{"formula": "rock-salt KCl", "sg": "Fm-3m", "xc": "LDA", "polycrystalline shear modulus in the Voigt-Reuss-Hill approximation [GPa]": 11.81, "Hill-averaged Young's modulus [GPa]": 30.48, "elastic stiffness c11 [GPa]": 59.35, "elastic stiffness c12 [GPa]": 6.76, "elastic stiffness c44 [GPa]": 6.44, "isotropic Poisson ratio (VRH)": 0.291, "experimental value": "shear modulus 10 GPa, Young's modulus 24.25 GPa (NaCl structure, polycrystal, 298 K, Voigt-Reuss-Hill average of single-crystal constants, from single-crystal elastic constants), C11 40 GPa (NaCl type, single crystal), C12 7 GPa (NaCl structure, 298 K, adiabatic), C44 6.25 GPa (single crystal, 293 K, ultrasonic), Poisson's ratio 0.276 (rock salt, single crystal, 297 K, Hill average of single-crystal elastic constants, resonance)"}
{"formula": "BeTl2SiTe4", "sg": "I-42m", "xc": "PET-OMat-S (machine-learned potential)", "polycrystalline shear modulus in the Voigt-Reuss-Hill approximation [GPa]": 12.16, "Hill-averaged Young's modulus [GPa]": 31.00, "elastic stiffness c11 [GPa]": 33.92, "elastic stiffness c12 [GPa]": 15.30, "elastic stiffness c13 [GPa]": 11.96, "elastic stiffness c33 [GPa]": 65.87}
{"formula": "Zr4Ti2NbN7", "sg": "R-3m", "xc": "MACE-MPA-0 (machine-learned potential)", "polycrystalline shear modulus in the Voigt-Reuss-Hill approximation [GPa]": 125.7, "Hill-averaged Young's modulus [GPa]": 325.2, "elastic stiffness c11 [GPa]": 420.5, "elastic stiffness c12 [GPa]": 169.9, "elastic stiffness c13 [GPa]": 198.4, "elastic stiffness c33 [GPa]": 386.5}
{"formula": "Rb2ReBr6", "sg": "Fm-3m", "xc": "PET-OMat-S (machine-learned potential)", "remark": "not the ground state", "polycrystalline shear modulus in the Voigt-Reuss-Hill approximation [GPa]": 4.52, "Hill-averaged Young's modulus [GPa]": 11.74, "elastic stiffness c11 [GPa]": 14.23, "elastic stiffness c12 [GPa]": 7.42, "elastic stiffness c44 [GPa]": 5.47, "isotropic Poisson ratio (VRH)": 0.298}
{"formula": "Sc4PN3", "sg": "Pm-3m", "xc": "PET-OMat-S (machine-learned potential)", "polycrystalline shear modulus in the Voigt-Reuss-Hill approximation [GPa]": 100.7, "Hill-averaged Young's modulus [GPa]": 237.9, "ω_max(Γ) of the simulation cell [1/cm]": 518.5, "isotropic Poisson ratio (VRH)": 0.182, "polycrystalline longitudinal sound velocity [km/s]": 8.149, "v_t (polycrystal) [km/s]": 5.082}
{"formula": "Mg3BeCd2Se6", "sg": "P1", "xc": "SevenNet-l3i5 (machine-learned potential)", "polycrystalline shear modulus in the Voigt-Reuss-Hill approximation [GPa]": 16.87, "Hill-averaged Young's modulus [GPa]": 45.26, "ω_max(Γ) of the simulation cell [1/cm]": 441.2, "excess enthalpy over a mechanical mixture of Cc Be2CdSe3 and Cc Mg2CdSe3 [meV atom⁻¹]": 9.307, "isotropic Poisson ratio (VRH)": 0.341, "polycrystalline longitudinal sound velocity [km/s]": 4.105}
{"formula": "ZrPt2Si2", "sg": "P4/nmm", "xc": "PET-OMat-S (machine-learned potential)", "polycrystalline shear modulus in the Voigt-Reuss-Hill approximation [GPa]": 45.96, "Hill-averaged Young's modulus [GPa]": 126.9, "elastic stiffness c11 [GPa]": 215.2, "elastic stiffness c12 [GPa]": 142.4, "elastic stiffness c13 [GPa]": 162.9, "elastic stiffness c33 [GPa]": 240.1}
{"formula": "InGa2BP4", "sg": "Pm", "xc": "GGA-PBEsol", "polycrystalline shear modulus in the Voigt-Reuss-Hill approximation [GPa]": 54.56, "Hill-averaged Young's modulus [GPa]": 136.2, "excess enthalpy over a mechanical mixture of Pmm2 Ga3BP4 and Pmm2 In3BP4 [meV atom⁻¹]": 22.75, "isotropic Poisson ratio (VRH)": 0.248, "estimated Vickers hardness (empirical correlation) [GPa]": 8.238, "polycrystalline longitudinal sound velocity [km/s]": 6.161}
{"formula": "VTaC2", "sg": "C2/m", "xc": "PET-MAD-S 1.6 (machine-learned potential)", "polycrystalline shear modulus in the Voigt-Reuss-Hill approximation [GPa]": 149.6, "Hill-averaged Young's modulus [GPa]": 369.5, "isotropic Poisson ratio (VRH)": 0.235, "polycrystalline longitudinal sound velocity [km/s]": 6.401, "v_t (polycrystal) [km/s]": 3.767, "Θ_D (elastic) [K]": 575.4}
{"formula": "Y3PSe2", "sg": "P-3m1", "xc": "PET-OMat-S (machine-learned potential)", "polycrystalline shear modulus in the Voigt-Reuss-Hill approximation [GPa]": 40.54, "Hill-averaged Young's modulus [GPa]": 103.1, "elastic stiffness c11 [GPa]": 129.3, "elastic stiffness c12 [GPa]": 39.86, "elastic stiffness c13 [GPa]": 58.89, "elastic stiffness c33 [GPa]": 104.6}
{"formula": "Zr2FePtSbAs", "sg": "Cc", "xc": "MACE-MPA-0 (machine-learned potential)", "polycrystalline shear modulus in the Voigt-Reuss-Hill approximation [GPa]": 54.79, "Hill-averaged Young's modulus [GPa]": 146.6, "ω_max(Γ) of the simulation cell [1/cm]": 251.6, "excess enthalpy over a mechanical mixture of I-42d Zr2FePtSb2 and I-42d Zr2FePtAs2 [meV atom⁻¹]": 13.47, "isotropic Poisson ratio (VRH)": 0.337, "polycrystalline longitudinal sound velocity [km/s]": 4.950}
{"formula": "La3In2Ge", "sg": "P-3m1", "xc": "PET-MAD-S 1.6 (machine-learned potential)", "polycrystalline shear modulus in the Voigt-Reuss-Hill approximation [GPa]": 12.43, "Hill-averaged Young's modulus [GPa]": 34.66, "elastic stiffness c11 [GPa]": 80.08, "elastic stiffness c12 [GPa]": 57.08, "elastic stiffness c13 [GPa]": 31.12, "elastic stiffness c33 [GPa]": 94.13}
{"formula": "ordered Mg0.25Cd0.75S", "sg": "P-43m", "xc": "PBEsol0", "polycrystalline shear modulus in the Voigt-Reuss-Hill approximation [GPa]": 19.06, "Hill-averaged Young's modulus [GPa]": 52.11, "excess enthalpy over a mechanical mixture of F-43m CdS and F-43m MgS [meV atom⁻¹]": -0.028, "isotropic Poisson ratio (VRH)": 0.367, "polycrystalline longitudinal sound velocity [km/s]": 4.625, "v_t (polycrystal) [km/s]": 2.121}
{"formula": "FeCoHfSi2", "sg": "I-4m2", "xc": "PET-OMat-S (machine-learned potential)", "polycrystalline shear modulus in the Voigt-Reuss-Hill approximation [GPa]": 100.0, "Hill-averaged Young's modulus [GPa]": 255.1, "elastic stiffness c11 [GPa]": 303.3, "elastic stiffness c12 [GPa]": 134.4, "elastic stiffness c13 [GPa]": 127.9, "elastic stiffness c33 [GPa]": 313.9}
{"formula": "MgCd3SSe3", "sg": "Pm", "xc": "GGA-PBEsol", "polycrystalline shear modulus in the Voigt-Reuss-Hill approximation [GPa]": 15.25, "Hill-averaged Young's modulus [GPa]": 41.72, "isotropic Poisson ratio (VRH)": 0.368}
{"formula": "Ti2Pt2CoCu3", "sg": "Pm", "xc": "EAM (force field)", "polycrystalline shear modulus in the Voigt-Reuss-Hill approximation [GPa]": 36.73, "Hill-averaged Young's modulus [GPa]": 101.9, "ω_max(Γ) of the simulation cell [1/cm]": 294.0, "excess enthalpy over a mechanical mixture of P21/m TiPtCu2 and P21/m TiPtCo2 [meV atom⁻¹]": -3.019, "isotropic Poisson ratio (VRH)": 0.387, "polycrystalline longitudinal sound velocity [km/s]": 4.193}
{"formula": "Ba2SrO3", "sg": "Immm", "xc": "LDA", "polycrystalline shear modulus in the Voigt-Reuss-Hill approximation [GPa]": 49.51, "Hill-averaged Young's modulus [GPa]": 125.8, "isotropic Poisson ratio (VRH)": 0.271, "polycrystalline longitudinal sound velocity [km/s]": 5.124, "v_t (polycrystal) [km/s]": 2.874, "Θ_D (elastic) [K]": 357.2}
{"formula": "KRb3Li4Te4", "sg": "I4mm", "xc": "GGA-PBEsol", "polycrystalline shear modulus in the Voigt-Reuss-Hill approximation [GPa]": 11.46, "Hill-averaged Young's modulus [GPa]": 28.83, "ω_max(Γ) of the simulation cell [1/cm]": 323.4, "excess enthalpy over a mechanical mixture of P4/nmm RbLiTe and P4/nmm KLiTe [meV atom⁻¹]": 1.772, "isotropic Poisson ratio (VRH)": 0.258, "polycrystalline longitudinal sound velocity [km/s]": 3.061}
{"formula": "Ti3W2Zn", "sg": "P4/mmm", "xc": "PET-OMat-S (machine-learned potential)", "polycrystalline shear modulus in the Voigt-Reuss-Hill approximation [GPa]": 33.64, "Hill-averaged Young's modulus [GPa]": 93.41, "elastic stiffness c11 [GPa]": 179.1, "elastic stiffness c12 [GPa]": 138.1, "elastic stiffness c13 [GPa]": 116.6, "elastic stiffness c33 [GPa]": 160.9}
{"formula": "AuInTe2", "sg": "Pccm", "xc": "PBEsol+D4", "remark": "doubtful: it relaxed to a cell whose proportions differ from the given one's by over 8%", "polycrystalline shear modulus in the Voigt-Reuss-Hill approximation [GPa]": 13.28, "Hill-averaged Young's modulus [GPa]": 34.16, "isotropic Poisson ratio (VRH)": 0.286}
{"formula": "Ta3MoAs3P", "sg": "Cm", "xc": "PET-MAD-S 1.6 (machine-learned potential)", "polycrystalline shear modulus in the Voigt-Reuss-Hill approximation [GPa]": 100.4, "Hill-averaged Young's modulus [GPa]": 251.1, "isotropic Poisson ratio (VRH)": 0.250, "polycrystalline longitudinal sound velocity [km/s]": 5.197, "v_t (polycrystal) [km/s]": 3.001, "Θ_D (elastic) [K]": 388.5}
{"formula": "CsRbAu2O2", "sg": "Immm", "xc": "r²SCAN", "polycrystalline shear modulus in the Voigt-Reuss-Hill approximation [GPa]": 11.12, "Hill-averaged Young's modulus [GPa]": 29.47, "excess enthalpy over a mechanical mixture of I4/mmm RbAuO and I4/mmm CsAuO [meV atom⁻¹]": 6.690, "isotropic Poisson ratio (VRH)": 0.325, "polycrystalline longitudinal sound velocity [km/s]": 2.484, "v_t (polycrystal) [km/s]": 1.264}
{"formula": "Co4NiCu", "sg": "P3m1", "xc": "MACE-MPA-0 (machine-learned potential)", "polycrystalline shear modulus in the Voigt-Reuss-Hill approximation [GPa]": 82.15, "Hill-averaged Young's modulus [GPa]": 215.2, "elastic stiffness c11 [GPa]": 318.0, "elastic stiffness c12 [GPa]": 155.2, "elastic stiffness c13 [GPa]": 98.25, "elastic stiffness c33 [GPa]": 355.6}
{"formula": "KMgSbCl6", "sg": "P312", "xc": "GGA-PBEsol", "polycrystalline shear modulus in the Voigt-Reuss-Hill approximation [GPa]": 6.36, "Hill-averaged Young's modulus [GPa]": 16.83, "elastic stiffness c11 [GPa]": 33.93, "elastic stiffness c12 [GPa]": 19.63, "elastic stiffness c13 [GPa]": 10.73, "elastic stiffness c33 [GPa]": 13.98}
{"formula": "Zn3CdHg6S4Te6", "sg": "Pm", "xc": "Stillinger-Weber (force field)", "polycrystalline shear modulus in the Voigt-Reuss-Hill approximation [GPa]": 17.54, "Hill-averaged Young's modulus [GPa]": 47.76, "ω_max(Γ) of the simulation cell [1/cm]": 428.6, "isotropic Poisson ratio (VRH)": 0.361, "polycrystalline longitudinal sound velocity [km/s]": 3.359, "v_t (polycrystal) [km/s]": 1.565}
{"formula": "IrCo2", "sg": "C2/m", "xc": "SevenNet-l3i5 (machine-learned potential)", "polycrystalline shear modulus in the Voigt-Reuss-Hill approximation [GPa]": 88.65, "Hill-averaged Young's modulus [GPa]": 236.6, "isotropic Poisson ratio (VRH)": 0.335, "polycrystalline longitudinal sound velocity [km/s]": 5.073, "v_t (polycrystal) [km/s]": 2.529, "Θ_D (elastic) [K]": 365.2}
{"formula": "CaPbCu2As2F2", "sg": "Imma", "xc": "PET-MAD-S 1.6 (machine-learned potential)", "polycrystalline shear modulus in the Voigt-Reuss-Hill approximation [GPa]": 19.42, "Hill-averaged Young's modulus [GPa]": 52.60, "ω_max(Γ) of the simulation cell [1/cm]": 365.6, "excess enthalpy over a mechanical mixture of P4/nmm CaCuAsF and P4/nmm PbCuAsF [meV atom⁻¹]": -1.997, "isotropic Poisson ratio (VRH)": 0.354, "polycrystalline longitudinal sound velocity [km/s]": 3.592}
{"formula": "GaAl2P2As", "sg": "I-4m2", "xc": "PET-OMat-S (machine-learned potential)", "polycrystalline shear modulus in the Voigt-Reuss-Hill approximation [GPa]": 44.81, "Hill-averaged Young's modulus [GPa]": 111.9, "elastic stiffness c11 [GPa]": 142.7, "elastic stiffness c12 [GPa]": 26.87, "elastic stiffness c13 [GPa]": 53.49, "elastic stiffness c33 [GPa]": 115.8}
{"formula": "ordered Ta0.75Nb0.25Ir2", "sg": "P1", "xc": "PET-OMat-S (machine-learned potential)", "polycrystalline shear modulus in the Voigt-Reuss-Hill approximation [GPa]": 141.3, "Hill-averaged Young's modulus [GPa]": 362.9, "ω_max(Γ) of the simulation cell [1/cm]": 211.8, "excess enthalpy over a mechanical mixture of C2/m TaIr2 and C2/m NbIr2 [meV atom⁻¹]": -0.207, "isotropic Poisson ratio (VRH)": 0.284, "polycrystalline longitudinal sound velocity [km/s]": 4.928}
{"formula": "K4Cu2SbBi", "sg": "Amm2", "xc": "r²SCAN", "polycrystalline shear modulus in the Voigt-Reuss-Hill approximation [GPa]": 8.74, "Hill-averaged Young's modulus [GPa]": 22.79, "isotropic Poisson ratio (VRH)": 0.304, "polycrystalline longitudinal sound velocity [km/s]": 2.844, "v_t (polycrystal) [km/s]": 1.510, "Θ_D (elastic) [K]": 156.2}
{"formula": "Sr3VPO8", "sg": "R3m", "xc": "PET-OMAD-S (machine-learned potential)", "polycrystalline shear modulus in the Voigt-Reuss-Hill approximation [GPa]": 41.49, "Hill-averaged Young's modulus [GPa]": 107.6, "ω_max(Γ) of the simulation cell [1/cm]": 998.5, "excess enthalpy over a mechanical mixture of R-3m Sr3V2O8 and R-3m Sr3P2O8 [meV atom⁻¹]": 6.695, "isotropic Poisson ratio (VRH)": 0.297, "polycrystalline longitudinal sound velocity [km/s]": 5.614}
{"formula": "Mg2Pt6B", "sg": "Fm-3m", "xc": "PET-OMat-S (machine-learned potential)", "polycrystalline shear modulus in the Voigt-Reuss-Hill approximation [GPa]": 58.13, "Hill-averaged Young's modulus [GPa]": 157.6, "elastic stiffness c11 [GPa]": 246.2, "elastic stiffness c12 [GPa]": 150.3, "elastic stiffness c44 [GPa]": 66.12, "isotropic Poisson ratio (VRH)": 0.356}